| formula | space group | system | functional | result | experiment |
|---|---|---|---|---|---|
| (10-10) wurtzite InAs surface | - | thickness t = 15.1 Å | DFT-PBE | surface energy σ 0.4 J/m2 | InAs (F-43m): surface energy 0.43 J/m² (single crystal, (110) face, indentation) |
| HfSnO4 | I41md | neutral O vacancy (next to 2 Hf and 1 Sn), 24-atom cell, from the pure elements | SevenNet-l3i5 (machine-learned potential) | ΔEf 4.6 eV | - |